Simulation summary

Formula  Symmetry  Case  Method  Remark  Result
Fe₅Ir₄  I4/mmm  -  PET-OMat-S (machine-learned potential)  not the ground state  formation energy from the elements -0.02 eV atom⁻¹
LiVPtHg  F4̄3m  using the LiVPtZn cell parameters  HSE06  -  νH 0.409
ordered PdGe₀.₅Si₀.₅  Pmma  -  SevenNet-l3i5 (machine-learned potential)  -  wavenumber of the lowest-lying optical phonon at the Brillouin zone centre (negative if imaginary) -37.88 cm-1
BaNa2GeSSe3  P1  -  r2SCAN  -  harmonic mean of the directional hole effective masses 1.055 m_0
Hf₂Ir₂Zn  P4/mbm  -  MACE-MPA-0 (machine-learned potential)  -  atomic volume 18.0 Å3/atom
MoPdTe₄  P2₁/c  -  SevenNet-0 (machine-learned potential)  -  Hill-averaged shear modulus GH 17.50 GPa; Young's modulus E in the Hill approximation 48.23 GPa; νH 0.378; longitudinal wave speed cL in a polycrystal 3.354 km s⁻¹; aggregate shear-wave velocity VS 1.486 km s⁻¹; Debye temperature from elastic constants 171.0 K
ordered Pt₂Ge₀.₅Si₀.₅  P4/mmm  -  r2SCAN  -  density of electronic states g(E) within roughly 0.2 eV on either side of the Fermi level 0.252 states/eV per atom
MnRu₄Si₃  I4/mmm  -  PBEsol  -  density of electronic states g(E) within roughly 0.4 eV on either side of the Fermi level 0.403 states/eV per atom; Hill-averaged shear modulus GH 126.9 GPa; Young's modulus E in the Hill approximation 329.3 GPa; frequency of the highest optical mode at Γ in the computed cell 420.7 cm-1; largest single-site spin moment (m_max) 3.037 Bohr magnetons; νH 0.298